otherwise Cl-terminated Si(001)-(2×1), reaction Si3H8(g) → Si2H5* + SiH3* (dissociative adsorption) at the two atoms of one dimer (bare Si and bare Si), cell area 2.36 nm²
functional: transition-state theory on r2SCAN+rVV10
remark: this method missed its lab check on barriers
log10(kf/s⁻¹) at 800 °C starting from the adsorbed pre-reaction complex: 9.7
log10(kf/s⁻¹) at 1000 °C starting from the adsorbed pre-reaction complex: 10.0

otherwise H-terminated Ge(110), reaction PH2C(CH3)3(g) → PHC(CH3)3* + H* (dissociative adsorption) at two bonded surface atoms (bare Ge and bare Ge), 1.36 nm² supercell
functional: transition-state theory on HSE06-D3(BJ)//r2SCAN+rVV10 with a ωB97M-V cluster correction
remark: r2SCAN+rVV10 missed its lab check on barriers
lg(k/s⁻¹), adsorbed state → TS, at 300 °C: 1.7
lg(k/s⁻¹), adsorbed state → TS, at 400 °C: 3.4
lg(k/s⁻¹), adsorbed state → TS, at 500 °C: 4.6

H-passivated Si(001)-2×1, except at the reaction site, with a single Ge atom in the closest non-bonded top-layer site of the same type, reaction Si2H6(g) → SiH3* + SiH3* (dissociative adsorption) at the two atoms of one dimer (bare Si and bare Si), 2.36 nm² supercell
functional: transition-state theory on HSE06-D3(BJ)//r2SCAN+rVV10 with a ωB97M-V cluster correction
remark: r2SCAN+rVV10 missed its lab check on barriers
lg(k/s⁻¹), adsorbed state → TS, at 800 °C: 10.0
lg(k/s⁻¹), adsorbed state → TS, at 1000 °C: 10.3

hydroxylated monoclinic ZrO2(-111), with 4.5 bridging OH per nm², reaction O-H* + O-Hf(C5H5)(NMe2)2* → (O)2Hf(C5H5)(NMe2)* + HNMe2 (later ligand exchange; following O-H* + HfCp(NMe2)3 → O-Hf(C5H5)(NMe2)2* + HNMe2; the grafted Hf is bonded to two O of the surface), 1.33 nm² cell
functional: transition-state theory on RPBE//r2SCAN+rVV10
remark: r2SCAN+rVV10 missed its lab check on barriers
log10 of the rate constant in s⁻¹ at 100 °C: 6.8
log10 of the rate constant in s⁻¹ at 200 °C: 8.0
log10 of the rate constant in s⁻¹ at 300 °C: 8.7
log10 of the rate constant in s⁻¹ at 400 °C: 9.2

adsorbate-free anatase TiO2(101), reaction HfCl3* → HfCl2* + Cl* (further dissociation; following HfCl4 → HfCl3* + Cl*; the grafted Hf is bonded to three O of the surface), 1.16 nm² supercell
functional: transition-state theory on rev-vdW-DF2//r2SCAN+rVV10
remark: not checked against measurements
log10 of the rate constant in s⁻¹ at 100 °C: 10.5
log10 of the rate constant in s⁻¹ at 200 °C: 10.9
log10 of the rate constant in s⁻¹ at 300 °C: 11.1
log10 of the rate constant in s⁻¹ at 400 °C: 11.3

Ru(0001), with a quarter layer of O in hcp hollows (2×2), etch step HF(g) → F (on 1 Ru) + H (on 1 O) (HF splitting its H-F bond, starting over Ru and O), 1.01 nm² supercell
functional: transition-state theory on r2SCAN+rVV10
remark: not checked against measurements
log10 of the rate coefficient in s⁻¹ for crossing the activation barrier from the adsorbed state, 25 °C: 10.5
log10 of the rate coefficient in s⁻¹ for crossing the activation barrier from the adsorbed state, 250 °C: 11.4
log10 of the rate coefficient in s⁻¹ for crossing the activation barrier from the adsorbed state, 600 °C: 11.8

otherwise H-terminated 4H-SiC(000-1), reaction C2H5* → H* + C2H4(g) (β-hydride elimination; the group's β H atom goes to the C atom that bore the alkyl) at two neighbouring top atoms (C-C2H5 and C-H), 0.98 nm² supercell
functional: transition-state theory on ωB97M-V//r2SCAN+rVV10 with a CCSD(T) cluster correction
remark: not checked against measurements; a lower path may exist
log10 of the rate constant in s⁻¹ at 1100 °C: -0.6
log10 of the rate constant in s⁻¹ at 1350 °C: 1.8
log10 of the rate constant in s⁻¹ at 1600 °C: 3.6

otherwise H-covered Si(001)-2×1, with one Ga atom in the nearest like top site that isn't bonded to the site, reaction SiHCl3(g) → SiHCl2* + Cl* (dissociative adsorption) at the two atoms of one dimer (bare Si and bare Si), no H on Ga, 2.36 nm² cell
functional: transition-state theory on rev-vdW-DF2//r2SCAN+rVV10
remark: r2SCAN+rVV10 missed its lab check on barriers
lg(k/s⁻¹), adsorbed state → TS, at 800 °C: 10.9
lg(k/s⁻¹), adsorbed state → TS, at 1000 °C: 11.0

otherwise bare Si(001)-2×1 with one Sn atom paired with the first atom in its dimer, reaction H* + H* → H2(g) (recombinative desorption) at neighbouring atoms of two dimers in one row (Si-H and Si-H), 2.36 nm² supercell
functional: transition-state theory on HSE06-D3(BJ)//r2SCAN+rVV10
remark: r2SCAN+rVV10 missed its lab check on barriers
log10 of the rate constant in s⁻¹ at 400 °C: -1.2
log10 of the rate constant in s⁻¹ at 600 °C: 2.1
log10 of the rate constant in s⁻¹ at 800 °C: 4.2
log10 of the rate constant in s⁻¹ at 1000 °C: 5.7

hydroxylated (0001) surface of wurtzite-type ZnO, bearing 5.6 bridging OH groups per square nanometre, reaction O-ZnEt* + O3 → O-Zn(CH2CH2-OOOH)* (oxidant's insertion; following O-H* + ZnEt2 → O-ZnEt* + C2H6; the grafted Zn is bonded to one O and one OH of the surface), 1.08 nm² supercell
functional: transition-state theory on r2SCAN+rVV10
remark: not checked against measurements; a higher saddle may lie on the way; a spin crossing wasn't calculated; an electron probably moves on adsorption; its electronic state is in doubt; one determinant describes ozone poorly; the polar slab has an unscreened field; the surface has already gained unpaired spins
lg(k/s⁻¹), adsorbed state → TS, at 100 °C: -0.5
lg(k/s⁻¹), adsorbed state → TS, at 200 °C: 2.4
lg(k/s⁻¹), adsorbed state → TS, at 300 °C: 4.2
lg(k/s⁻¹), adsorbed state → TS, at 400 °C: 5.6

hydroxylated α-cristobalite SiO2(101) with 4.9 single silanols per nm², reaction O-AlMe(OiPr)* → O-AlHMe* + Me2C=O (β-hydride elimination; following O-H* + AlMe2(OiPr) → O-AlMe(OiPr)* + CH4; the grafted Al is bonded to one O and one OH of the surface), 1.63 nm² supercell
functional: transition-state theory on RPBE//r2SCAN+rVV10
remark: not checked against measurements; a higher saddle may lie on the way; the products lie above the transition state
log10 of the rate constant in s⁻¹ at 100 °C: -13.0
log10 of the rate constant in s⁻¹ at 200 °C: -7.4
log10 of the rate constant in s⁻¹ at 300 °C: -3.7
log10 of the rate constant in s⁻¹ at 400 °C: -1.1

hydroxylated α-Al2O3(0001), with 15.3 bridging OH per nm², reaction O-H* + O-AlEt2* → (O)2AlEt* + C2H6 (later ligand exchange; following O-H* + AlEt3 → O-AlEt2* + C2H6; the grafted Al is bonded to one O and one OH of the surface), 1.37 nm² cell
functional: transition-state theory on r2SCAN+rVV10
remark: this method missed its lab check on barriers
log10 of the rate constant in s⁻¹ at 100 °C: 4.8
log10 of the rate constant in s⁻¹ at 200 °C: 6.6
log10 of the rate constant in s⁻¹ at 300 °C: 7.8
log10 of the rate constant in s⁻¹ at 400 °C: 8.6